First-principles data

Compound, Symmetry, Method, Enthalpy of formation [eV/atom]
LuYB2O6, No. 12, r²SCAN0, -3.43
LiBa2AlSi2, Ibam, r²SCAN, -0.48
TlHoS2, R-3m, r²SCAN+rVV10, -1.74
lutetium sulfide (LuS2), No. 129, r²SCAN+rVV10, -1.86
SbAs3O6, No. 4, HSE06, -1.22
PbCu2MgSnTe4, Cm, r²SCAN+rVV10, -0.36
samarium vanadate, No. 14, r²SCAN+U, -3.16
CoNi intermetallic, No. 141, r²SCAN, -0.01
Y5PtAu4Ga30 intermetallic, No. 83, r²SCAN, -0.38
mercury(II) hexafluorosilicate, No. 225, r²SCAN, -2.69
ordered Mg0.5Zn0.5Te, No. 33, HSE06, -0.82
potassium radium mercury arsenide (KRaHgAs), No. 216, r²SCAN+rVV10, -0.72